First-principles data

In experiments on ThN (Fm-3m), the work function is 3.1 eV. Within r²SCAN+rVV10, the (001) surface of rock-salt ThN (space group Fm-3m) (10.2 Å film) is found to have a workfunction of 2.79 eV.

The (010) surface of PdNiGeSi (space group P21/m) (3.4 Å film) was studied in DFT-PBE, where its workfunction equals 4.57 eV.

Within DFT-PBEsol, the manganese phosphide(100) surface (space group Pnma) (10.3 Å thin film) is found to have a workfunction of 4.90 eV.

the B2 AgCd(110) surface (14.1 Å thin film) was studied in DFT-PBEsol, where its workfunction equals 4.42 eV.